MgMoO4 [Cmcm] / DFT (PBEsol) / shear sound speed (polycrystalline): 3.241 km/s / θD^el: 453.5 K
Cs2SiGeH6 [Pm] / DFT (PBEsol) / shear sound speed (polycrystalline): 1.330 km/s / θD^el: 162.4 K
K2Cd2SPo2 [C2/m] / DFT (PBEsol) / shear sound speed (polycrystalline): 1.120 km/s / θD^el: 115.5 K
MgZn4SeTe4 [Imm2] / DFT (PBEsol) / shear sound speed (polycrystalline): 1.979 km/s / θD^el: 217.8 K
BaSrZnP2 [Cmc21] / DFT (PBEsol) / shear sound speed (polycrystalline): 2.539 km/s / θD^el: 283.9 K
PbCrF6 [R-3m] / DFT (PBEsol) / shear sound speed (polycrystalline): 1.748 km/s / θD^el: 251.7 K
PtRh2Zn [Cmmm] / DFT (PBEsol) / shear sound speed (polycrystalline): 2.708 km/s / θD^el: 376.0 K
BeZnTe2 [Cm] / DFT (PBEsol) / shear sound speed (polycrystalline): 2.375 km/s / θD^el: 269.5 K
Ta4Nb7Mo [I4/mmm] / SevenNet-0 (machine-learned potential) / shear sound speed (polycrystalline): 1.032 km/s / θD^el: 133.8 K
Hf2Mn3Ir [R-3m] / HSE06 hybrid DFT (remark: not the ground state) / shear sound speed (polycrystalline): 2.769 km/s / θD^el: 355.9 K
InAl2P2N [I-4m2] / DFT (PBEsol) / shear sound speed (polycrystalline): 3.387 km/s / θD^el: 432.9 K
MnCr3Al2B4 [Cm] / PET-OMat-S (machine-learned potential) / shear sound speed (polycrystalline): 5.059 km/s / θD^el: 792.7 K
CdHg2ZnTe2S2 [Amm2] / DFT (PBEsol) / shear sound speed (polycrystalline): 1.534 km/s / θD^el: 169.5 K
BaScAgSe3 [Cmcm] / DFT (PBEsol) / shear sound speed (polycrystalline): 2.182 km/s / θD^el: 249.3 K
Ru3Zr2Si [P-3m1] / DFT (PBEsol) / shear sound speed (polycrystalline): 3.228 km/s / θD^el: 432.3 K
CdAt3 [C2] / r2SCAN meta-GGA / shear sound speed (polycrystalline): 0.742 km/s / θD^el: 67.16 K